| Formula | Space group | Case | Method | Remark | Formation enthalpy [eV] |
|---|---|---|---|---|---|
| tetragonal Mg4Au3Ge | #123 | neutral gold monovacancy (next to 6 Au and 8 Mg), pure-element reservoirs, 32-atom supercell | TM | doubtful: it includes the strain energy of another functional's geometry | 1.19 |
| orthorhombic Mg2Zn5Te7 | #44 | neutral magnesium monovacancy, pure-element reservoirs, 28-atom supercell | SevenNet-0+D3(BJ) (machine-learned potential) | - | 2.50 |
| Ba4Ga3Ge | Pmm2 | neutral Ga vacancy (site 2 of 3), 32-atom cell, from the pure elements | SOGGA11 | doubtful: it includes the strain energy of another functional's geometry | 1.02 |
| trigonal MgZn5S5Te | #156 | neutral sulfur on the tellurium site, pure-element reservoirs, 48-atom supercell | r2SCAN+D4 | - | -1.49 |
| monoclinic SnGe5Se3Te3 | #8 | neutral germanium monovacancy (site 1 of 5), pure-element reservoirs, 36-atom supercell | LDA | - | 0.49 |
| orthorhombic Ga3Al5P8 | #38 | neutral hydrogen interstitial defect, pure-element reservoirs, 32-atom supercell | r2SCAN+D3(BJ)-ATM | - | 2.02 |
| V2CS2 | P-3m1 | neutral S-on-C antisite, 35-atom cell, from the pure elements | r2SCAN+D3(BJ) | - | 0.57 |
| monoclinic CsTiTe2 | #15 | neutral cesium self-interstitial, pure-element reservoirs, 32-atom supercell | r²SCAN | - | 0.09 |
| orthorhombic HfTi7N8 | #65 | neutral nitrogen self-interstitial, pure-element reservoirs, 32-atom supercell | r²SCAN | - | 3.73 |
| Ti2Ru3IrAl2 | P4/mmm | neutral Ti-on-Ru antisite (next to 8 Ti), 32-atom cell, from the pure elements | optB86b-vdW | doubtful: it includes the strain energy of another functional's geometry | 1.81 |
| Ca2IrAgC | P4/mmm | neutral C vacancy, 30-atom cell, from the pure elements | HSE | doubtful: it includes the strain energy of another functional's geometry | 1.05 |
| MgZr3C2 | P63/mmc | neutral Ar interstitial, 36-atom cell, from the pure elements | r²SCAN | - | 3.45 |
| rhombohedral Ti3Nb2Al2C3 | #166 | neutral carbon monovacancy (next to 3 Nb and 3 Ti), pure-element reservoirs, 40-atom supercell | rMS-RPBEl | doubtful: it includes the strain energy of another functional's geometry | 2.12 |
| tetragonal BaCuPS4 | #82 | neutral copper monovacancy, pure-element reservoirs, 28-atom supercell | HSE | doubtful: it includes the strain energy of another functional's geometry | 0.94 |
| Ba3Ti2S7 | I4/mmm | neutral Ba vacancy (9-fold site), 24-atom cell, from the pure elements | GGA-PBEsol | doubtful: the cell's symmetry or starting geometry may have kept it from a lower structure | 6.64 |
| tetragonal AuAg12In2Sn | #99 | neutral silver monovacancy (site 8 of 8), pure-element reservoirs, 32-atom supercell | GGA-PBEsol | - | 0.68 |